{"compound": "non-crystalline InGaZnO4 formed by cooling at 270 kelvin per picosecond", "system": "O atom (of a hydroxyl; neighbours Ga at 1.89 Å (which has 5 O), In at 2.27 Å (6 O), Ga at 2.31 Å (5 O); H at 1.002 Å; 1.0 Å from the defect) at interstitial H (charge +1; as a hydroxyl; nearest metals Ga at 2.5 Å, Ga at 2.6 Å, Ga at 2.7 Å, In at 2.8 Å and Zn at 2.8 Å), smeared by 1 eV, energy axis anchored to the peak position measured for ZnO", "method": "r2SCAN with a full core hole", "remark": "not checked against measurements; a learned potential made the glass", "O K-edge σ_abs at peak 1 of 2 [Mb]": 0.78, "maximum cross-section σ_max of O K-edge absorption peak 2 of 2 [Mb]": 1.30}